Task: estimate the r2SCAN+rVV10 result for polar orthorhombic ZrO2 (space group 29) with cation-site Sc at 6.25% and compensating O vacancies on 1.56% of the O sublattice ((111) film at +2% biaxial strain, one quasi-random Zr30Sc2O63 cell).
Answer: mean Born effective charge of Sc 3.95 e, mean Born effective charge of Zr 5.34 e and mean Born effective charge of O -2.67 e

Task: estimate the r2SCAN+rVV10 result for tetragonal (P42/nmc) Hf0.5Zr0.5O2 with Sc on 6.25% of the cation sites and compensating vacancies on 1.56% of the O sites (clamped to the polar phase's (001) plane at -2% biaxial strain, in its own lowest orientation, one quasi-random Hf15Zr15Sc2O63 cell).
Answer: mean Born effective charge of Sc 3.98 e, mean Born effective charge of Hf 5.31 e, mean Born effective charge of Zr 5.42 e and mean Born effective charge of O -2.68 e